| crystal | symmetry | system | functional | result |
|---|---|---|---|---|
| Ge1 Ni2 Si1 | P21, No. 4 | - | GGA-PBE | lattice constant a 4.652 Å; lattice constant b 4.552 Å; lattice constant c 4.704 Å; density 7.275 g/cm³; mean distance to the nearest neighbour 2.376 Å; β of the conventional cell 91.98 ° |
| rocksalt barium selenide | Fm-3m, No. 225 | neutral H interstitial, in the selenium-rich limit, using a cell of 32 atoms | PET-OMat-S (machine-learned potential) | defect formation energy 1.16 eV |